Simulation summary

formula, symmetry, theory, result
rhombohedral La₈P₃OTe₄, R3̄m, r2SCAN+rVV10, unscreened plasma energy of the conduction electrons 2.43 eV; lowest of the three principal unscreened plasma energies 1.60 eV; lowest-energy plasmon 1.62 eV; spectral width of the transmission window above the plasmon 0.00 eV; solar absorptance α_s (opaque) 63 %; T_lum (film thickness 10 nm) 65 %
monoclinic W₂Mo₅, C2/m, DFT-r2SCAN, unscreened plasma energy of the conduction electrons 7.68 eV; lowest of the three principal unscreened plasma energies 7.58 eV; lowest-energy plasmon 10.90 eV; solar absorptance α_s (opaque) 35 %; T_lum (film thickness 10 nm) 15 %; energy width ΔE of the hyperbolic window 0.00 eV
orthorhombic YSc₂Se₄, Cmcm, DFT-r2SCAN, unscreened plasma energy of the conduction electrons 2.10 eV; lowest of the three principal unscreened plasma energies 1.37 eV; lowest-energy plasmon 18.10 eV; solar absorptance α_s (opaque) 73 %; T_lum (film thickness 10 nm) 82 %; energy width ΔE of the hyperbolic window 0.17 eV
CaLa5Se6, C2/m, r2SCAN+rVV10, unscreened plasma energy of the conduction electrons 3.79 eV; lowest of the three principal unscreened plasma energies 3.60 eV; lowest-energy plasmon 11.32 eV; solar absorptance α_s (opaque) 48 %; T_lum (film thickness 10 nm) 71 %; energy width ΔE of the hyperbolic window 0.00 eV
tetragonal SrPt₂Ga₂, P4/nmm, DFT-r2SCAN, unscreened plasma energy of the conduction electrons 4.75 eV; lowest of the three principal unscreened plasma energies 3.18 eV; lowest-energy plasmon 12.73 eV; negative of the ratio of the real to the imaginary part of the permittivity at 633 nm 0.65; solar absorptance α_s (opaque) 33 %; T_lum (film thickness 10 nm) 33 %
Sr2ZnPtO6, I4/m, DFT-r2SCAN, unscreened plasma energy of the conduction electrons 1.58 eV; solar absorptance α_s (opaque) 78 %; T_lum (film thickness 10 nm) 83 %; energy width ΔE of the hyperbolic window 0.00 eV; mean interband ε″ (800–2500 nm) 5.9
monoclinic La₆Sb₂As₃Se, C2/m, r2SCAN+rVV10, unscreened plasma energy of the conduction electrons 2.71 eV; lowest of the three principal unscreened plasma energies 2.59 eV; lowest-energy plasmon 0.78 eV; spectral width of the transmission window above the plasmon 0.25 eV; solar absorptance α_s (opaque) 67 %; T_lum (film thickness 10 nm) 47 %
hexagonal Y₃Mg₃Pd₂Pt, P6̄2m, DFT-r2SCAN, unscreened plasma energy of the conduction electrons 3.41 eV; lowest of the three principal unscreened plasma energies 2.76 eV; lowest-energy plasmon 11.62 eV; negative of the ratio of the real to the imaginary part of the permittivity at 633 nm 0.54; solar absorptance α_s (opaque) 37 %; T_lum (film thickness 10 nm) 34 %
LaIr2P2, I4/mmm, DFT-r2SCAN, unscreened plasma energy of the conduction electrons 5.69 eV; lowest of the three principal unscreened plasma energies 4.65 eV; lowest-energy plasmon 16.92 eV; negative of the ratio of the real to the imaginary part of the permittivity at 633 nm 0.15; solar absorptance α_s (opaque) 43 %; T_lum (film thickness 10 nm) 35 %
Pt2S3, R-3m, r2SCAN+rVV10, unscreened plasma energy of the conduction electrons 2.74 eV; lowest of the three principal unscreened plasma energies 0.64 eV; lowest-energy plasmon 5.29 eV; solar absorptance α_s (opaque) 50 %; T_lum (film thickness 10 nm) 22 %; energy width ΔE of the hyperbolic window 0.13 eV
orthorhombic Ca₃Pt₂Ge₃, Cmcm, DFT-r2SCAN, unscreened plasma energy of the conduction electrons 3.52 eV; lowest of the three principal unscreened plasma energies 2.46 eV; lowest-energy plasmon 13.93 eV; solar absorptance α_s (opaque) 49 %; T_lum (film thickness 10 nm) 33 %; energy width ΔE of the hyperbolic window 0.00 eV
Cu4Zn4Ga, I4/mmm, DFT-r2SCAN, unscreened plasma energy of the conduction electrons 8.90 eV; lowest-energy plasmon 12.89 eV; negative of the ratio of the real to the imaginary part of the permittivity at 633 nm 1.1; solar absorptance α_s (opaque) 22 %; T_lum (film thickness 10 nm) 24 %; energy width ΔE of the hyperbolic window 0.00 eV